First-principles data

MgCdO2 (R3m)
functional: PBEsol
lowest optical-branch frequency at the BZ center (negative for an imaginary mode): 83.66 1/cm

RbYIn2Br6 (R3), lattice parameters set to RbYIn2Cl6 values
functional: PBEsol
lowest optical-branch frequency at the BZ center (negative for an imaginary mode): 33.48 1/cm
mean electronic dielectric constant ε∞: 4.493
static refractive index n(0) averaged over directions: 2.120

MgSnO3 (P2_1/m), lattice parameters set to MgGeO3 values
functional: HSE06+D3
lowest optical-branch frequency at the BZ center (negative for an imaginary mode): 37.28 1/cm

WSnO4 (Pnna), +1% biaxial strain in the (001) plane
functional: PBEsol
lowest optical-branch frequency at the BZ center (negative for an imaginary mode): 26.90 1/cm

MgZnTe2 (Pmn21)
functional: PBEsol
lowest optical-branch frequency at the BZ center (negative for an imaginary mode): 35.81 1/cm
average κL at room temperature: 6.853 W m⁻¹ K⁻¹
isotropic average of the lattice thermal conductivity tensor at room temperature in the absence of isotopic disorder: 7.032 W m⁻¹ K⁻¹

K2CdSnBi2 (P3m1)
functional: PET-MAD-S 1.6 (machine-learned potential)
lowest optical-branch frequency at the BZ center (negative for an imaginary mode): 23.28 1/cm

TaPt (P4/mmm)
functional: EAM (force field)
remark: doubtful: it relaxed to a cell whose proportions differ from the given one's by over 8%
lowest optical-branch frequency at the BZ center (negative for an imaginary mode): 70.26 1/cm

FrK3I4 (Cmmm)
functional: r²SCAN
lowest optical-branch frequency at the BZ center (negative for an imaginary mode): 24.43 1/cm

LiCd2GaSe4 (I-4)
functional: r²SCAN
lowest optical-branch frequency at the BZ center (negative for an imaginary mode): 51.05 1/cm
mean electronic dielectric constant ε∞: 5.888
static refractive index n(0) averaged over directions: 2.427

AgCu2Sn2 (P-6m2)
functional: HSE12s
lowest optical-branch frequency at the BZ center (negative for an imaginary mode): -47.17 1/cm

BaCaPd2O6 (Amm2)
functional: r2SCAN+D3(BJ)
lowest optical-branch frequency at the BZ center (negative for an imaginary mode): 94.45 1/cm

CrNi2Ag (P4/mmm), external pressure of 5 GPa
functional: r²SCAN
lowest optical-branch frequency at the BZ center (negative for an imaginary mode): 107.9 1/cm